Calculated properties

AlSCl (space group P2₁/m), Si atom occupying an Al lattice site (Si(Al)), 1 in 8 by rVV10 → net spin magnetization integrated over the cell 1 μ_B, maximum local spin moment 0.211 μ_B
RbCl₂ (space group I4/mmm), S atom occupying a Cl lattice site (S(Cl)) (6-fold site), 1 in 20 by DFT (PBEsol) → net spin magnetization integrated over the cell 1 μ_B, maximum local spin moment 0.369 μ_B
HfTe (space group P-6m2), (11-20) surface, 5.5 Å film by r2SCAN+SOC → work function 3.71 eV
Al₄Ga₃InSb₈ (space group C2) by DFT (PBEsol) → electron effective mass m* 0.06 mₑ
Tl₂PdBr₅Cl (space group I4mm) by DFT (PBEsol) → formation energy per atom -0.69 eV atom⁻¹
PtCu8 (space group I4/mmm) by PET-MAD-S 1.6 (machine-learned potential) → formation energy per atom -0.06 eV atom⁻¹
InAsS₃, Ti atom occupying an As lattice site (Ti(As)) in a sheet, 1 in 4 by HSE06 hybrid DFT (remark: doubtful) → E_vac − E_VBM 6.57 eV
Gd2ZrO5 (space group Cmcm), (001) surface, 10.9 Å film by HSE06 hybrid DFT → E_vac − E_VBM 4.90 eV
Al₄CuNiCo₂ (space group P4mm), Ir atom occupying a Co lattice site (Ir(Co)) (site 2 of 2), 1 in 8 by DFT (PBEsol) → lattice constant a 2.868 Å, unit cell dimension c 11.58 Å, average distance from the dopant site to its 8 nearest neighbors 2.524 Å, relative change in volume per atom 1.300 %
Sn₂SiGe₃ (space group Pmm2), P atom occupying a Ge lattice site (P(Ge)) (next to 2 Ge and 2 Si), 1 in 12 by HSE06 hybrid DFT (remark: doubtful: it includes the strain energy of another functional's geometry) → substitution energy 0.60 eV
PbSr₄S₅ (space group I4/mmm) by DFT (PBEsol) (remark: without LO-TO splitting) → ω_max(Γ) 253 cm-1
Al₂Zr₂Sc₄SiC (space group I4/mmm) by PET-OMAD-S (machine-learned potential) → G_VRH 52.24 GPa, Young's modulus (Voigt–Reuss–Hill average) 130.6 GPa, maximum phonon frequency at Γ (simulation cell) 587.0 cm-1, ΔH_mix relative to Sc₂ZrAlC (P4/mmm) and Sc₂ZrAlSi (P4/mmm) -17.20 meV per atom, Poisson's ratio ν_H in the Hill approximation 0.250, longitudinal acoustic velocity (polycrystalline average) 6.500 km/s